DFT results

crystal, case, functional, remark, result
bare C54-phase TiSi2(001), "Mo atom (in Cl3Mo; bonded to 3 Cl, and to 2 Si and 2 Ti of the surface) of reacted MoCl5 (split into Cl3Mo (on Si and Ti) and 2 × Cl (on Ti)), coverage 0.64 per nm²", RPBE ΔSCF on r2SCAN+rVV10 geometries, "not checked against measurements; the thin slab distorts; the surface is metastable, as it has a lower form; may be in another magnetic state; other products may be lower; about the mean of a spin-split line; less sure for a transition metal in a compound", Mo 3d5/2 core-level shift vs. Mo bonded to 6 C in gaseous molybdenum hexacarbonyl (adsorbate-free surface work function added) -3.45 eV
adsorbate-free β-Ga2O3(010), "Mo atom (bonded to 2 O and 2 Cl, and to 2 O of the surface) of intact adsorbed MoO2Cl2, coverage 0.73 per nm²", r2SCAN ΔSCF on r2SCAN+rVV10 geometries, "not checked against measurements; the surface is metastable, as it has a lower form; at best metastable, as a reacted form is lower; less sure, as electrons probably drifted into a level that the hole pulls down; less sure for a transition metal in a compound", binding-energy shift ΔE_B of the Mo 3d5/2 level from that of Mo bound to 2 O and 2 Cl in gaseous MoO2Cl2 -1.34 eV; final-state term of ΔE_B(Mo 3d5/2) relative to Mo coordinated to 2 O and 2 Cl in gaseous MoO2Cl2 -2.03 eV